DFT results

When a Si atom (bonded to 3 O at 1.61 to 1.62 Å and 1 Si at 2.33 Å; 1.2 Å from the defect's centre; 5.7 Å into the amorphous SiO2 from the interface) at an O vacancy (charge 0; 5.8 Å into the amorphous SiO2 from the interface) in a stack of orthorhombic Hf0.5Zr0.5O2(100) on amorphous SiO2 is calculated with HSE06 (remark: one small model of the interface; the alloy is an ordered stand-in), the q_Si (IAO, ground state) is 1.43 e. We ran harmonic transition-state theory on r2SCAN+rVV10//rev-vdW-DF2 on the reaction CHCHCHCHCHCCHCH* → CHCHCCHCH* + CHCHCH* on Al/Cu-terminated η2-CuAl(001) (axes b < c < a) (remark: the same calculation in rev-vdW-DF2 missed its lab check on barriers; the surface itself rearranges) and found that its log₁₀ of the forward rate constant k_f (s⁻¹) at 200 °C is 1.9, its log₁₀ of the forward rate constant k_f (s⁻¹) at 300 °C is 3.8, its log₁₀ of the forward rate constant k_f (s⁻¹) at 400 °C is 5.2 and its base-10 logarithm of the per-site reverse rate constant in s⁻¹ at 300 °C and unit coverages is -0.6. When the Ni-decorated bcc Mo Σ11(332)[1-10] symmetric tilt GB (substitutional at Mo site, 4.3 solute atoms/nm²) is calculated with r2SCAN + Landauer transport (remark: this method missed its lab check on pure metals' clean boundaries; may not be converged), the ΔRA relative to the clean boundary is -0.010 fΩ m², the area-specific resistance is 0.904 fΩ m², the average reflection probability R is 52.1 % and the Landauer–Büttiker conductance per unit area is 0.5763 ×10¹⁵ S/m². When a surface O atom (bonded to 2 Si, and to Sr of the adsorbate; 1.8 Å below the adsorbate-free surface's top heavy atom) beside reacted Sr(C5Me5)2 (split into C10H15Sr (on O) and C10H16 (with H from the slab, with no bond to the surface)) on α-cristobalite SiO2(101) with 4.9 single silanols per nm² (coverage 0.61 per nm²) is calculated with HSE06 ΔSCF on r2SCAN+rVV10 geometries (remark: its lab check passed, but had no case like this; other products may be lower), the binding energy E_b of the oxygen 1s level with respect to the vacuum level of the surface without adsorbates (calibrated to one measured line) is 538.41 eV and the XPS chemical shift of O 1s from the substrate component is 0.46 eV. We ran r2SCAN+rVV10 on P42/nmc-phase HfO2 with 3.12% Mg cation substitution, charge-compensated by vacancies on 1.56% of O sites, plus uncompensated vacancies on another 1.56% of O sites (zero pressure, one Hf31MgO62 SQS) (remark: not checked against measurements; the tetragonal cell is distorted, and is tetragonal only on average) and found that its smallest pseudocubic lattice constant is 5.048 angstrom, its intermediate pseudocubic lattice constant is 5.048 angstrom and its longest pseudocubic axis is 5.158 angstrom. When the removal of one surface atom as Zr(g) on ZrN(100), bare before modification, with each of 9.5 N per nm² replaced by 2 O (surface unit cell of 0.84 nm²) is calculated with rev-vdW-DF2//r2SCAN+rVV10 (remark: not checked against measurements; a rebuilt layer, which a real surface needn't reach; an upper bound; the slab may be too thin), the energy of removal at the most favourable site found, using surface ligands where any are needed is 8.65 eV. We ran HSE06 on Mn on Zr's site in monoclinic ZrO2 [P21/c] (charge -1, spin 2, about C1 symmetry, nucleus: Mn with 6 O at 1.89 to 2.28 Å, part of the defect and with the most spin) and found that its site spin magnetisation (Voronoi-cell integration) is 3.848 electrons, its spin-up minus spin-down s occupation in the atom's PAW sphere is 0.025 electrons, its net p-electron spin within the atom's projector augmented-wave sphere is 0.027 electrons and its d contribution to the site's PAW-sphere spin magnetisation is 3.764 electrons. We ran r2SCAN on an extra Na atom in amorphous Ru50Ti50 (relaxed from the largest voids, mean over sites) (remark: a learned potential made the glass) and found that its QTAIM charge of Na at the saddle point of the hop with the smallest migration barrier is 0.70 e, its V_Bader(Na) at the lowest-barrier saddle point is 7.2 Å³, its atomic magnetic moment of Na at the saddle of the minimum-barrier hop is 0 μB and its distance from Na to its nearest atom at the easiest hop's saddle is 2.51 angstrom. When a C atom (in C7H12HfNO; bonded to 3 H and N; one of 2 alike) of the adsorbed product of the step O-Hf(C5H5)(NMe2)2* + H2O → O-Hf(C5H5)(NMe2)(OH)* + HNMe2 (earlier: HfCp(NMe2)3 binds at O-H and loses NMe2 as HNMe2) on OH-terminated m-HfO2(001) (7.6 bridging OH nm⁻²) (0.95 nm⁻² coverage) is calculated with r2SCAN+rVV10 (remark: the product may have lower forms), the C-H bond length (min) is 1.09 angstrom, the maximum C–H bond length is 1.10 angstrom, the C-N bond distance is 1.46 angstrom and the height above the topmost non-hydrogen atom of the adsorbate-free surface is 2.0 angstrom. We ran ωB97M-V/SMD//B3LYP-D4 on Al–O bond cleavage by HF in the aluminum silicate cluster model Al(OH)2(H2O)-OSi(OH)3 in aqueous solution (3 additional explicit water molecules, 1 M etchant, pathway in which the metal first binds the incoming group) (remark: this method missed its lab check; includes the metal's uptake of water; the metal may hold too few waters; forms with a further bridge, which can be much lower, were left out) and found that its ΔG of the reactant complex vs. separated reactants (25 °C) is -17.8 kJ/mol and its Gibbs free energy of the second transition state (H transfer) relative to the separated reactants at 25 °C is -20.2 kJ/mol. We ran r2SCAN+rVV10 on the band of the antisymmetric Ge-H stretch of GeH3 bonded to Ge (2 modes per cell) at the reacting site after the step GeH4(g) → GeH3* + H* (at two bonded surface atoms (bare Ge and bare Ge)) on Si(110) with adsorbed H covering the rest of the surface (1.3 nm² supercell) (remark: the product may have lower forms) and found that its ω_harm (intensity-weighted mean) is 2150 cm-1, its anharmonic wavenumber estimated from a Morse potential is 2072 cm-1 and its harmonic vibrational frequency upon H-to-D isotopic substitution is 1532 cm-1. When the reaction Si-O + CH3OH → Si-OCH3 + H-O of one molecule with one Si-O bond in Si2N2O in non-crystalline form (single site chosen for a low-energy TS and product: bond length 1.63 Å, Si under attack bound to 3 O and 1 N, departing O bound to 2 Si with a bond angle of 120°) is calculated with PBE0-D3(BJ) on r2SCAN+rVV10 geometries (remark: the same calculation in r2SCAN+rVV10 missed its lab check on reaction energies; a learned potential made the glass; the attacked bond doesn't fully break), the reaction energy relative to the gas-phase molecule and the pristine glass (negative = exothermic) is -0.67 eV. We ran r2SCAN with semicore states on a Ga atom (bonded to 4 O at 1.81 to 1.89 Å) in a-InGaO (In:Ga = 1:2) (quenched structure 6, no defects) (remark: such values missed their lab check; a learned potential made the glass) and found that its ⁷¹Ga QCC (C_Q) is 22.5 MHz. We ran RPBE//r2SCAN+rVV10 on the reaction NH3(g) → NH2* + H* (dissociative adsorption; NH2 goes to the Ga atom and H to the P atom) at two bonded surface atoms (bare Ga and bare P) on clean GaP(110) (1.25 nm² cell) (remark: not checked against measurements) and found that its reactant E_ad (negative for exothermic adsorption) is -0.83 eV and its ΔE_rxn (separated reactants → product) is 0.03 eV. When N2H4 adsorbed on Rh(111) precovered with 1.9 (Cp) per nm² (1.57 nm² cell) is calculated with RPBE//rev-vdW-DF2 (remark: the same calculation in rev-vdW-DF2 missed its lab check on clean surfaces; the clean surface's cell may differ in width), the change in adsorption energy relative to the clean surface (positive = weaker binding) is 0.21 eV. We ran RPBE on r2SCAN geometries on the point defect La_Ir in orthorhombic iridium monosilicide (IrSi) [Pnma, No. 62] (remark: not checked against measurements) and found that its dissolution energy of La with elemental bulk La and Ir as reference states is 2.61 eV.